DFT results

Ni1 Ru1 in P4/mmm
functional: LAK
mean density of states in a window of roughly ±0.2 eV centred on EF: 1.182 states/eV per atom
mean carrier speed at the Fermi energy: 4.210 10⁵ m/s

rock-salt SnSb in Fm-3m
functional: LDA
mean density of states in a window of roughly ±0.2 eV centred on EF: 0.449 states/eV per atom
mean carrier speed at the Fermi energy: 13.50 10⁵ m/s
G_VRH: 30.57 GPa
VRH Young's modulus: 78.94 GPa
single-crystal elastic constant C11: 148.1 GPa
single-crystal elastic constant C12: 20.50 GPa

Al4 Na1 Sc1 in Pm
functional: PW91
mean density of states in a window of roughly ±0.2 eV centred on EF: 0.485 states/eV per atom

Au1 In4 Pt1 in R-3m, +2.25% (0001) biaxial strain, out-of-plane dimension fixed
functional: GGA-PBEsol
mean density of states in a window of roughly ±0.2 eV centred on EF: 0.376 states/eV per atom
strain energy: 12.45 meV per atom
average in-plane stress (tensile positive): 3.822 GPa